PBEsol against the same mixture run on LaZnSb [P4/nmm], compare: mixture finished: PBEsol energy relative to the mixture of competing phases = 240 meV atom⁻¹
PBEsol against the same mixture run on Cu2IrO3 [C2/m], compare: mixture finished: PBEsol energy relative to the mixture of competing phases = 122 meV atom⁻¹
PBEsol against the same mixture run on PbLuO2F [Pnma], compare: mixture finished: PBEsol energy relative to the mixture of competing phases = 37 meV atom⁻¹
PBEsol against the same mixture run on ordered Mg0.75Cd0.25S [Pmn21], compare: mixture finished: PBEsol energy relative to the mixture of competing phases = 52 meV atom⁻¹
PBEsol against the same mixture run on Li2BaCl4 [I-42m], compare: mixture finished: PBEsol energy relative to the mixture of competing phases = 145 meV atom⁻¹
PBEsol against the same mixture run on KPbF3 [R3c], compare: mixture finished: PBEsol energy relative to the mixture of competing phases = 2 meV atom⁻¹
PBEsol against the same mixture run on NbAl4 [P4/nmm], compare: mixture finished: PBEsol energy relative to the mixture of competing phases = 27 meV atom⁻¹
PBEsol against the same mixture run on La2O2I [P4/nmm], compare: mixture finished: PBEsol energy relative to the mixture of competing phases = 42 meV atom⁻¹
PBEsol against the same mixture run on NaPbF3 [R3c], compare: mixture finished: PBEsol energy relative to the mixture of competing phases = 11 meV atom⁻¹
PBEsol against the same mixture run on BaCu2Sn2 [C2/m], compare: mixture finished: PBEsol energy relative to the mixture of competing phases = 4 meV atom⁻¹
PBEsol against the same mixture run on CsLa2CuSe6 [C2/c], compare: mixture finished: PBEsol energy relative to the mixture of competing phases = 19 meV atom⁻¹
PBEsol against the same mixture run on rock-salt NbC [Fm-3m], compare: mixture finished: PBEsol energy relative to the mixture of competing phases = 10 meV atom⁻¹
PBEsol against the same mixture run on LaBiSb4 [P21/m], compare: mixture finished: PBEsol energy relative to the mixture of competing phases = 23 meV atom⁻¹
PBEsol against the same mixture run on chromium trioxide (CrO3) [Ama2], compare: mixture finished: PBEsol energy relative to the mixture of competing phases = -152 meV atom⁻¹
PBEsol against the same mixture run on Zr6Pt16Si7 [Fm-3m], compare: mixture finished: PBEsol energy relative to the mixture of competing phases = 38 meV atom⁻¹
PBEsol against the same mixture run on Bi2Ge3Te6 [R-3m], compare: mixture finished: PBEsol energy relative to the mixture of competing phases = -24 meV atom⁻¹